With DD-RSH-CAM, we obtain for a C interstitial defect in monoclinic HfO2 (remark: a lower state may be missing; this method missed its lab check) a transition level ε(+/2−) measured from the VBM of 4.44 eV and a transition level ε(+/2−) measured down from the CBM of 2.40 eV.
Calculations on the complex formed by Ti incorporated on the Si sublattice and a missing N atom in β-Si3N4 (space group No. 176) (N site with 3 Si ligands, mean bond length 1.73 Å, net spin moment 0 μB when the charge is +3 and 1 μB when it is +2, metastable geometry at charge +3) with DD-r²SCAN (remark: one charge is never the lowest (negative U)) yield a transition level ε(3+/2+) measured from the VBM of 0.78 eV and a transition level ε(3+/2+) measured down from the CBM of 6.17 eV.